DFT results

According to DFT (r2SCAN), Nb6MoPt (space group Pm-3) has a shortest Nb–Nb distance of 2.57 Å, a shortest Nb–Mo bond length of 2.90 Å and a shortest Nb–Pt bond length of 2.91 Å.

At the r2SCAN+U level, Ba2Mn3O8 (space group C2/m) shows a shortest Mn–O bond length of 1.88 Å and a shortest Ba–O bond length of 2.50 Å.

According to r2SCAN+U+rVV10, Cs2RbTiBr6 (space group Pmmn) has a shortest Ti–Br bond length of 2.57 Å, a shortest Rb–Br bond length of 3.21 Å and a shortest Cs–Br bond length of 3.70 Å.

According to DFT (r2SCAN), YScRuAg (space group P4mm) has a shortest Sc–Ru bond length of 2.77 Å, a shortest Y–Ru bond length of 2.94 Å and a shortest Sc–Ag bond length of 2.97 Å.

According to r2SCAN+rVV10, Cs5OBr2 (space group C2) has a shortest Cs–O bond length of 2.75 Å and a shortest Cs–Br bond length of 3.58 Å.

According to DFT (r2SCAN), Ta2O3(TeO3)2 (space group P21/c) has a shortest Te–O bond length of 1.86 Å and a shortest Ta–O bond length of 1.90 Å.

At the DFT (r2SCAN) level, RbMnTiS3 (space group P-1) shows a shortest Mn–S bond length of 2.28 Å, a shortest Ti–S bond length of 2.47 Å and a shortest Rb–S bond length of 3.28 Å.

According to r2SCAN+rVV10, Li2PmTbTe4 (space group P2/m) has a shortest Li–Te bond length of 3.02 Å, a shortest Tb–Te bond length of 3.09 Å and a shortest Pm–Te bond length of 3.13 Å.

According to DFT (r2SCAN), Tl3Pu2TiS6 (space group C2/m) has a shortest Ti–S bond length of 2.55 Å, a shortest Pu–S bond length of 2.77 Å and a shortest Tl–S bond length of 3.17 Å.

At the r2SCAN+rVV10 level, C3H9Cl3GaSb (space group Pnma) shows a shortest C–H bond length of 1.09 Å, a shortest Sb–C bond length of 2.12 Å and a shortest Ga–Cl bond length of 2.18 Å.

At the r2SCAN+rVV10 level, Tl4La3CeSe8 (space group R-3m) shows a shortest Ce–Se bond length of 2.99 Å, a shortest La–Se bond length of 3.01 Å and a shortest Tl–Se bond length of 3.33 Å.

At the r2SCAN+rVV10 level, Hg7SnP4Br6 (space group P213) shows a shortest P–P distance of 2.18 Å, a shortest Hg–P bond length of 2.38 Å, a shortest Sn–Br bond length of 2.73 Å and a shortest Hg–Br bond length of 3.00 Å.

According to DFT (r2SCAN), Fe2Ni8Ge (space group C2/m) has a shortest Fe–Ni bond length of 2.43 Å, a shortest Ni–Ni distance of 2.45 Å and a shortest Ni–Ge bond length of 2.47 Å.

At the r2SCAN+U level, MnCmO3 (space group Pnma) shows a shortest Mn–O bond length of 1.92 Å and a dNN(Cm–O) of 2.34 Å.

According to DFT (r2SCAN), K2Cu2GeS4 (space group P2/c) has a shortest Ge–S bond length of 2.24 Å, a shortest Cu–S bond length of 2.28 Å and a shortest K–S bond length of 3.19 Å.

At the DFT (r2SCAN) level, Pd6Zn3In (space group P21/m) shows a shortest Pd–Zn bond length of 2.54 Å, a shortest Pd–Pd distance of 2.67 Å and a shortest Pd–In bond length of 2.71 Å.

According to DFT (r2SCAN), Sc3SiC (space group P4/mbm) has a shortest Sc–C bond length of 2.21 Å and a shortest Sc–Si bond length of 3.01 Å.

At the DFT (r2SCAN) level, Cd3UO6 (space group R-3) shows a shortest U–O bond length of 2.09 Å and a shortest Cd–O bond length of 2.22 Å.

At the DFT (r2SCAN) level, CaLaAu4 (space group Imm2) shows a shortest Au–Au distance of 2.75 Å, a shortest Ca–Au bond length of 3.21 Å and a shortest La–Au bond length of 3.21 Å.

According to DFT (r2SCAN), LaPdGeSi (space group Cmcm) has a shortest Pd–Si bond length of 2.44 Å, a shortest Pd–Ge bond length of 2.52 Å and a shortest La–Si bond length of 3.28 Å.

At the r2SCAN+U level, ZnVO(SeO3)2 (space group P21/c) shows a shortest V–O bond length of 1.62 Å, a shortest Se–O bond length of 1.67 Å and a shortest Zn–O bond length of 1.95 Å.

At the r2SCAN+rVV10 level, K4Ce3ScS8 (space group R-3m) shows a shortest Sc–S bond length of 2.68 Å, a shortest Ce–S bond length of 2.84 Å and a shortest K–S bond length of 3.16 Å.

According to DFT (r2SCAN), Y6AgAl3 (space group P21/m) has a shortest Y–Ag bond length of 2.95 Å and a shortest Y–Al bond length of 3.01 Å.

According to r2SCAN+rVV10, KLiCuBr3 (space group C2/m) has a shortest Li–Br bond length of 2.39 Å, a shortest Cu–Br bond length of 2.43 Å and a shortest K–Br bond length of 3.14 Å.

According to DFT (r2SCAN), Ta3CrAl2C2 (space group P3m1) has a shortest Cr–C bond length of 2.01 Å, a shortest Ta–C bond length of 2.16 Å, a shortest Cr–Al bond length of 2.79 Å and a shortest Ta–Al bond length of 2.84 Å.

According to DFT (r2SCAN), Y2Ni4SbAs3 (space group P-4m2) has a shortest Ni–As bond length of 2.30 Å, a shortest Ni–Sb bond length of 2.47 Å and a shortest Y–Ni bond length of 3.04 Å.

According to DFT (r2SCAN), Ba2ZnIn4Al3 (space group P-4m2) has a shortest In–Al bond length of 2.76 Å, a shortest Zn–In bond length of 2.80 Å and a shortest Ba–In bond length of 3.63 Å.

At the r2SCAN+rVV10 level, Rb3CeSc2Te6 (space group C2/m) shows a shortest Sc–Te bond length of 2.98 Å, a shortest Ce–Te bond length of 3.17 Å and a shortest Rb–Te bond length of 3.52 Å.

According to DFT (r2SCAN), RuAuAl2 (space group P4/mmm) has a shortest Ru–Al bond length of 2.59 Å and a shortest Au–Al bond length of 2.72 Å.

At the r2SCAN+rVV10 level, Sr2Pt4SnBi3 (space group P-4m2) shows a shortest Pt–Bi bond length of 2.71 Å, a shortest Pt–Sn bond length of 2.72 Å and a shortest Sr–Pt bond length of 3.51 Å.

According to DFT (r2SCAN), CaNiZn (space group Pnma) has a shortest Ni–Zn bond length of 2.50 Å and a shortest Ca–Ni bond length of 2.93 Å.

According to DFT (r2SCAN), La8CoNi2Ru (space group P2/m) has a shortest La–Co bond length of 2.72 Å, a shortest La–Ni bond length of 2.77 Å and a shortest La–Ru bond length of 2.80 Å.